PBEsol predicts that orthorhombic Y3BiO4S2 [Amm2, No. 38] has a density of 6.065 g/cm³, a mean distance to the nearest neighbour of 2.387 Å, a lattice constant a of 5.303 Å, a lattice constant b of 5.309 Å, a lattice constant c of 11.74 Å and a mean distance from S to its 20 nearest neighbours of 3.417 Å.
PBE gives the (10-10) surface of Pt2Al3 [P-3m1] (7.3 Å film) (remark: doubtful: the k-mesh, or the interpolation on it, may be too coarse) a density of states within about 0.2 eV of the Fermi level of 0.275 states/eV per atom.
PBEsol gives trigonal NbWMo [P3m1, No. 156] a density of states within about 0.4 eV of the Fermi level of 0.497 states/eV per atom.
PET-MAD-S 1.6+D3(BJ) (machine-learned potential) predicts that the (111) surface plane of cubic CdF2 (thickness t = 9.5 Å) has a surface energy of 0.62 J/m2.
HSE06 gives Hf3S4Se2 [P-3m1] a theoretical widest gap near the Fermi level of 1.207 eV and a theoretical gap between filled and empty levels of 1.207 eV.
PBE predicts that the (010) surface of In4P2AsSb [Cm] (4.4 Å film) has a surface energy of 0.36 J/m2.
RPBE+D3 predicts that an I_Se center (next to 1 Bi and 2 Sb) in a sheet of BiSbSe2Te (sublattice concentration 1/8) (remark: doubtful) has a work function of 4.43 eV.
PBE predicts that fcc Ca (remark: doubtful: differences from other cells or methods may come from unequal k-meshes, smearings or other settings) has a bulk modulus of 18 GPa. In the lab, Ca (Fm-3m) shows a bulk modulus of 17.2 GPa (fcc, 298 K, annealed).